First-principles data

C15 NaAu2, r2SCAN lattice parameters and atomic positions by r2SCAN+SOC + Boltzmann transport with a constant mean free path (remark: not checked against measurements) → transverse orbital magnetoresistance Δρ/ρ (averaged over three axes, with field times mean free path at 100 T nm) 1.1 %, transverse orbital magnetoresistance Δρ/ρ (averaged over three axes, with field times mean free path at 1000 T nm) 44 %, longitudinal orbital magnetoresistance Δρ/ρ (averaged over three axes, with field times mean free path at 100 T nm) 0.53 %, longitudinal orbital magnetoresistance Δρ/ρ (averaged over three axes, with field times mean free path at 1000 T nm) 27 %
surface reaction MoO2Cl2* + H* → MoO2Cl* + HCl* on the Si-terminated Mo3Si(110) surface by RPBE//rev-vdW-DF2 → activation barrier from the separately adsorbed reactants 0.72 eV
amorphous InGaZnO4 (cooled at 270 K/ps), O atom (bonded to 1 In, 1 Ga and 1 Zn at 1.87 to 2.11 Å), defect-free, quenched sample 5 by r2SCAN with semicore states (remark: such values missed their lab check; a learned potential made the glass) → quadrupole coupling C_Q of ¹⁷O 6.32 MHz
gaseous BO, name: boron monoxide by ωB97M-V//ωB97X-D3(BJ) (remark: not checked against measurements) → vertical ionization energy 12.98 eV, adiabatic ionization energy 12.97 eV, vertical electron affinity 2.61 eV, anion vertical detachment energy 2.70 eV
Ge-doped wurtzite Al0.67Sc0.33N with Ge on 6.25% of cation sites and charge-compensating vacancies on 2.08% of cation sites, zero stress, one Al28Sc16Ge3N48 special quasirandom structure (SQS) by DFT-LDA (remark: not checked against measurements) → lattice constant a 3.250 Å, lattice constant c 4.930 Å
a-TiO2 with an OH site density of 4.1 sites/nm², tris(acetylacetonato)ruthenium adsorbed, supercell area 1.46 nm², p_gas = 10 Pa by transition-state theory on HSE06-D3(BJ)//r2SCAN+rVV10 (remark: not checked against measurements; a lower, reacted state exists; one patch of a glass that a learned potential made) → log10 of the equilibrium fractional coverage by the intact molecule, ignoring reactions (250 °C) -1.1
amorphous In-Ga-Zn oxide (In:Ga:Zn = 5:1:6), In atom (neighbours O at 2.09, 2.10 and 2.13 Å; nearest metal Zn at 3.06 Å; 2.38 Å from the defect) with the most spin in its sphere at an O vacancy holding two H (charge +1; as one H on metal and a hydroxyl; the missing O was bonded to 2 In and 1 Ga; nearest metals Ga at 1.9 Å, In at 2.4 Å, In at 2.5 Å, Zn at 3.2 Å and Zn at 3.7 Å) by LAK on r2SCAN geometries (remark: not checked against measurements; a learned potential made the glass; the isotropic part lacks core polarization; this form is never the stable one in HSE06) → isotropic ¹¹⁵In hyperfine coupling 6786 MHz, principal ¹¹⁵In hyperfine value (smallest in size) 6671 MHz, principal ¹¹⁵In hyperfine value (middle in size) 6676 MHz, principal ¹¹⁵In hyperfine value (largest in size) 7011 MHz
adsorbed CF4 on β-Si3N4(0001) with surface densities of 6.0 nm⁻² NH2 and 6.0 nm⁻² NH, undissociated, 0.67 molecules/nm² by RPBE-D3//r2SCAN+rVV10 (remark: not checked against measurements) → adsorption energy (negative if bound) -0.12 eV
non-crystalline In–Ga–Zn oxide with [In]:[Ga]:[Zn] = 2:1:1, O atom (bonded to 2 In and 1 Ga; 2.71 Å from the defect) at an O vacancy holding two H (charge +2; as one H on metal and a hydroxyl; the missing O was bonded to 3 In; nearest metals In at 1.9 Å, In at 2.1 Å, In at 2.3 Å, In at 3.1 Å and Ga at 3.3 Å) by r²SCAN (remark: such values missed their lab check; a learned potential made the glass) → quadrupole coupling C_Q of ¹⁷O 4.62 MHz, field-gradient asymmetry η 0.72
a single Cu adatom on Mo(110) with Sb in a quarter of its top layer by RPBE (remark: not checked against measurements; the added element's arrangement is assumed) → hopping diffusion barrier in the easiest direction 0.550 eV, barrier for exchange with a surface atom 0.562 eV
amorphous Al2O3 with 7.2 F per nm², ligand transfer F* + SnCl4 → Cl* + SnFCl3, which hands Cl to a top Al atom (originally bonded to 2 O and 2 F), 1.11 nm² cell by r2SCAN+rVV10 (remark: this method missed its lab check on barriers; a higher saddle may lie on the way; a lower path may exist; one patch of a glass that a learned potential made; the surface is metastable, as it has a lower form) → activation barrier (from the adsorbed state) 0.66 eV, transition-state energy (relative to the separated reactants) -0.08 eV, reverse barrier (from the adsorbed products) 0.59 eV, overall barrier (largest rise from any state to a later one, desorption included) 1.30 eV
amorphous Ga-Zn oxide (Ga:Zn = 1:1), Ga atom (bonded to 4 O; 3.02 Å from the defect) at interstitial H (charge -1; as a hydroxyl; nearest metals Ga at 2.5 Å, Ga at 2.5 Å, Zn at 2.5 Å, Zn at 2.6 Å and Zn at 2.8 Å) by r²SCAN (remark: not checked against measurements; a learned potential made the glass; metals trap two of the electrons, and in HSE06 such forms are almost never as stable as charge +1; without the cell's charged background, about 0.2 eV higher per unit of positive charge; with the core hole its sign may differ) → initial-state Ga 1s binding-energy shift (relative to its element's mean in the defect-free film) 0.10 eV, initial-state Ga 1s binding-energy shift (relative to the same atom without the defect) -0.09 eV
(22-43) symmetric tilt grain boundary about the [1-100] axis in hcp Ru by r2SCAN + Landauer transport (remark: this method missed its lab check) → specific resistance 0.580 fΩ m², mean electron reflection probability 48.7 %, Landauer conductance per area 0.8387 ×10¹⁵ S/m²
a-In-Ga-O (In:Ga = 1:2) containing an O_i defect, site hosting a peroxide anion at net defect charge 0, cation–O distances 1.95 Å (Ga) and 2.18 Å (In) for one atom, 2.14 and 2.15 Å (both In) for the other, electron chemical potential at the CBM, ½O2 reference state by HSE06 (relaxed in HSE06) (remark: a learned potential made the glass; not checked against measurements, and a related check on crystals missed; one site in one model) → formation energy (charge 0) 0.62 eV
pristine NiSi(010) in the Pnma setting with b as the smallest lattice parameter, C atom (in C2H5; bonded to 2 H and C, and to Si of the surface) of reacted ZnEt2 (split into C2H5Zn (on Ni and Si) and C2H5 (on Si)), adsorption density 0.44 nm⁻² by PBEsol ΔSCF on r2SCAN+rVV10 geometries (remark: its lab check passed, but had no case like this; the thin slab distorts; the surface is metastable, as it has a lower form; other products may be lower) → core-level C 1s binding energy (from the Fermi level, calibrated to one measured line) 283.75 eV
cassiterite (tin dioxide), aluminum-on-tin substitution (AlSn), most favourable atomic arrangement for each defect charge by HSE (remark: the supercell may bias an open shell's anisotropy; not checked against measurements) → slope of the formation energy with tensile biaxial strain in the (001) plane (charge +1, Fermi level at the valence band top) 60 meV/%, slope of the formation energy with tensile strain under uniaxial stress along [100] (charge +1, Fermi level at the valence band top, minimum over orientations) 9 meV/%, slope of the formation energy with tensile strain under uniaxial stress along [100] (charge +1, Fermi level at the valence band top, maximum over orientations) 16 meV/%